Calculated properties

Q: What does r2SCAN give for Mo replacing Ni (MoNi) in orthorhombic NiSi (Pmmn) (site fraction 1/16)?
A: The lattice constant a is 3.194 Å, the lattice constant b is 3.071 Å, the lattice constant c is 4.724 Å, the mean distance from the doped site to its 10 nearest neighbours is 2.562 Å and the change in volume per atom is 2.446 %.

Task: estimate the r2SCAN result for vanadium replacing Cr in tetragonal Cr$_{4}$Fe$_{5}$ (I4/mmm) (site fraction 1/12) (remark: doubtful).
Answer: lattice constant a 8.593 Å, lattice constant c 2.912 Å, mean distance from the doped site to its 14 nearest neighbours 2.654 Å and change in volume per atom 4.226 %

Q: What does r2SCAN give for Hg replacing Zn (HgZn) (site 1 of 2) in tetragonal ScZr$_{5}$Zn$_{4}$ (P4/mmm) (site fraction 1/16)?
A: The lattice constant a is 3.305 Å, the lattice constant c is 18.00 Å, the mean distance from the doped site to its 8 nearest neighbours is 2.969 Å and the change in volume per atom is 0.879 %.

Task: estimate the r2SCAN result for As replacing Co (AsCo) (next to 3 B) in cubic Co$_{23}$B$_{6}$ (Fm$\bar{3}$m) (site fraction 1/23).
Answer: lattice constant a 10.43 Å, mean distance from the doped site to its 3 nearest neighbours 2.254 Å and change in volume per atom 1.892 %